Computed values

Compound; System; Functional; Remark; E_a for desorption of the gaseous product (Arrhenius, 250 °C) [eV]; log10 k in s⁻¹ for the product desorption step at 250 °C
clean ruthenium (0001) surface; "reaction [C4H10O3P]H* + Hf(NMe2)4 → [C4H10O3P]Hf(NMe2)3* + HNMe2 (Hf(NMe2)4 = tetrakis(dimethylamido)hafnium) at a full inhibitor layer of butylphosphonic acid (bound by BuPO3H2 → PC4H10O3* + ½ H2; 5.7 per nm²), less one molecule per cell,, 1.57 nm² cell, gas at 10 Pa"; transition-state theory on rev-vdW-DF2//r²SCAN+rVV10; "not checked against measurements; a chelated product may be lower; a product has no bond to the surface, and might desorb; the reference layer relaxed to a lower form; the separated products may be too high; with estimated vibrations"; 0.80; 10.4